With DFT-r2SCAN, we obtain for one added water molecule (whole or as two hydroxyls) in amorphous In-Ga-Zn oxide (In:Ga:Zn = 2:1:3) (at a site beside a void where it rests at charge 0 as two hydroxyls, with O bonded to Zn at 1.97 Å, Zn at 2.08 Å, In at 2.26 Å, and O bonded to Ga at 1.84 Å, Zn at 2.04 Å) (remark: a learned potential made the glass; not checked against measurements, and a related check on crystals missed; one site in one model) a relative energy of the two-OH form (intact molecule taken as zero) of -0.27 eV.
With HISS, we obtain for a single H2O inserted as an intact molecule or an OH pair into a low-density (5.24 g/cm³) a-InGaZnO4 model (at a site beside a void where it rests at charge 0 as two hydroxyls, with O bonded to Zn at 2.11 Å, In at 2.19 Å, Zn at 2.23 Å, and O bonded to Zn at 1.95 Å, Zn at 1.95 Å) (remark: a learned potential made the glass; not checked against measurements, and a related check on crystals missed; one site in one model) a relative energy of the two-OH form (intact molecule taken as zero) of -0.26 eV.
With DD-PBE0, we obtain for one added water molecule (whole or as two hydroxyls) in amorphous Ga-Zn oxide (Ga:Zn = 1:1) (at a site beside a void where it rests at charge 0 as two hydroxyls, with O bonded to Ga at 1.88 Å, Ga at 1.98 Å, and O bonded to Ga at 2.00 Å, Ga at 2.14 Å, Ga at 2.20 Å) (remark: a learned potential made the glass; not checked against measurements, and a related check on crystals missed; one site in one model) a relative energy of the two-OH form (intact molecule taken as zero) of -0.13 eV.
Calculations on one added water molecule (whole or as two hydroxyls) in amorphous Ga-Zn oxide (Ga:Zn = 2:1) (at a site beside a void where it rests at charge 0 as a whole molecule, with O bonded to Zn at 2.14 Å) with DFT-HSE06 (remark: a learned potential made the glass; not checked against measurements, and a related check on crystals missed; one site in one model; includes a lasting rearrangement of the glass) yield a relative energy of the two-OH form (intact molecule taken as zero) of -0.01 eV.
Calculations on one added water molecule (whole or as two hydroxyls) in amorphous Ga-Zn oxide (Ga:Zn = 1:5) (at a site beside a void where it rests at charge 0 as two hydroxyls, with O bonded to Ga at 1.89 Å, Zn at 1.98 Å, and O bonded to Zn at 1.95 Å, Zn at 2.02 Å, Zn at 2.11 Å) with HSE06 (relaxed in HSE06) (remark: a learned potential made the glass; not checked against measurements, and a related check on crystals missed; one site in one model) yield a relative energy of the two-OH form (intact molecule taken as zero) of -1.44 eV.
With DFT-r2SCAN, we obtain for one added water molecule (whole or as two hydroxyls) in amorphous In-Ga-Zn oxide (In:Ga:Zn = 5:1:6) (at a site beside a void where it rests at charge 0 as two hydroxyls, with O bonded to Zn at 2.09 Å, In at 2.27 Å, In at 2.30 Å, and O bonded to Zn at 1.96 Å, Zn at 2.05 Å, Zn at 2.23 Å) (remark: a learned potential made the glass; not checked against measurements, and a related check on crystals missed; one site in one model; includes a lasting rearrangement of the glass) a relative energy of the two-OH form (intact molecule taken as zero) of -0.24 eV.
Calculations on one absorbed water molecule (undissociated or split into a hydroxyl pair) in an amorphous oxide with cation ratio In:Ga:Zn = 2:3:1 (at a site beside a void where it rests at charge 0 as two hydroxyls, with O bonded to Ga at 1.93 Å, In at 2.21 Å, and O bonded to Zn at 2.04 Å, In at 2.19 Å) with HSE06 (relaxed in HSE06) (remark: a learned potential made the glass; not checked against measurements, and a related check on crystals missed; one site in one model) yield a relative energy of the two-OH form (intact molecule taken as zero) of -0.99 eV.
Calculations on one added water molecule (whole or as two hydroxyls) in amorphous In-Ga oxide (In:Ga = 1:1) (at a site beside a void where it rests at charge 0 as two hydroxyls, with O bonded to Ga at 1.86 Å, In at 2.05 Å, and O bonded to In at 2.12 Å, In at 2.17 Å) with DFT-r2SCAN (remark: a learned potential made the glass; not checked against measurements, and a related check on crystals missed; one site in one model; includes a lasting rearrangement of the glass) yield a relative energy of the two-OH form (intact molecule taken as zero) of -0.55 eV.
Calculations on one added water molecule (whole or as two hydroxyls) in amorphous In-Ga-Zn oxide (In:Ga:Zn = 3:1:1) (at a site beside a void where it rests at charge 0 as two hydroxyls, with O bonded to In at 2.15 Å, In at 2.18 Å, Zn at 2.24 Å, and O bonded to In at 2.12 Å, In at 2.29 Å) with DFT-HSE06 (remark: a learned potential made the glass; not checked against measurements, and a related check on crystals missed; one site in one model) yield a relative energy of the two-OH form (intact molecule taken as zero) of -0.49 eV.
With HSE06 (relaxed in HSE06), we obtain for one absorbed water molecule (undissociated or split into a hydroxyl pair) in an amorphous oxide with cation ratio In:Ga:Zn = 4:2:3 (mean over sites beside voids) (remark: a learned potential made the glass; not checked against measurements, and a related check on crystals missed) a relative energy of the two-OH form (intact molecule taken as zero) of -0.57 eV.
With DFT-r2SCAN, we obtain for one added water molecule (whole or as two hydroxyls) in amorphous In2O3 (mean over sites beside voids) (remark: a learned potential made the glass; not checked against measurements, and a related check on crystals missed) a relative energy of the two-OH form (intact molecule taken as zero) of -0.68 eV.
With DD-PBE0, we obtain for one added water molecule (whole or as two hydroxyls) in amorphous In-Ga oxide (In:Ga = 2:1) (at a site beside a void where it rests at charge 0 as two hydroxyls, with O bonded to Ga at 2.00 Å, In at 2.18 Å, In at 2.24 Å, and O bonded to In at 2.27 Å, In at 2.27 Å, In at 2.39 Å) (remark: a learned potential made the glass; not checked against measurements, and a related check on crystals missed; one site in one model) a relative energy of the two-OH form (intact molecule taken as zero) of -1.09 eV.
With HSE06 (relaxed in HSE06), we obtain for one absorbed water molecule (undissociated or split into a hydroxyl pair) in an amorphous oxide with cation ratio In:Ga:Zn = 4:1:1 (at a site beside a void where it rests at charge 0 as two hydroxyls, with O bonded to In at 2.29 Å, In at 2.30 Å, In at 2.36 Å, and O bonded to In at 2.16 Å, In at 2.26 Å, In at 2.29 Å) (remark: a learned potential made the glass; not checked against measurements, and a related check on crystals missed; one site in one model; includes a lasting rearrangement of the glass) a relative energy of the two-OH form (intact molecule taken as zero) of -0.65 eV.
Calculations on one added water molecule (whole or as two hydroxyls) in amorphous In-Zn oxide (In:Zn = 1:5) (at a site beside a void where it rests at charge 0 as two hydroxyls, with O bonded to Zn at 1.97 Å, Zn at 2.07 Å, Zn at 2.10 Å, and O bonded to Zn at 1.94 Å, Zn at 2.01 Å, In at 2.21 Å) with HISS (remark: a learned potential made the glass; not checked against measurements, and a related check on crystals missed; one site in one model) yield a relative energy of the two-OH form (intact molecule taken as zero) of -1.07 eV.
With DFT-HSE06, we obtain for one absorbed water molecule (undissociated or split into a hydroxyl pair) in an amorphous oxide with cation ratio In:Ga:Zn = 3:1:2 (at a site beside a void where it rests at charge 0 as two hydroxyls, with O bonded to In at 2.19 Å, In at 2.21 Å, In at 2.27 Å, and O bonded to Zn at 2.03 Å, In at 2.10 Å) (remark: a learned potential made the glass; not checked against measurements, and a related check on crystals missed; one site in one model; includes a lasting rearrangement of the glass) a relative energy of the two-OH form (intact molecule taken as zero) of -1.21 eV.
With DFT-r2SCAN, we obtain for one absorbed water molecule (undissociated or split into a hydroxyl pair) in an amorphous oxide with cation ratio In:Ga:Zn = 10:1:1 (at a site beside a void where it rests at charge 0 as two hydroxyls, with O bonded to In at 2.12 Å, In at 2.14 Å, and O bonded to In at 2.12 Å, In at 2.18 Å) (remark: a learned potential made the glass; not checked against measurements, and a related check on crystals missed; one site in one model) a relative energy of the two-OH form (intact molecule taken as zero) of -0.77 eV.
Calculations on one added water molecule (whole or as two hydroxyls) in amorphous In-Zn oxide (In:Zn = 5:1) (at a site beside a void where it rests at charge 0 as two hydroxyls, with O bonded to In at 2.23 Å, In at 2.32 Å, In at 2.50 Å, and O bonded to In at 2.14 Å, In at 2.31 Å, In at 2.41 Å) with DD-PBE0 (remark: a learned potential made the glass; not checked against measurements, and a related check on crystals missed; one site in one model) yield a relative energy of the two-OH form (intact molecule taken as zero) of -0.35 eV.